Q: What does r2SCAN+Gutzwiller give for A15 Ta₃Sb?
A: The quasiparticle mass renormalisation m*/m_DFT within the Gutzwiller approximation (GA) is 1.03.